Simulation summary

PET-OMAD-S (machine-learned potential) predicts that AlTaCu10Ag2Rh2 in Fmm2 (remark: doubtful: the cell and its end members may not have kept one structure) has an energy of mixing from RhAgCu5Al and RhAgCu5Ta in the Pmm2 structure of 4.893 meV/atom.